{"formula": "Ga4Te2SeS", "sg": "P3m1", "xc": "GW (G₀W₀@PBEsol)", "calculated minimum direct band gap [eV]": 0.434}
{"formula": "cubic double perovskite Ba2BiSbO6", "xc": "PBEsol+D3", "calculated minimum direct band gap [eV]": 2.522}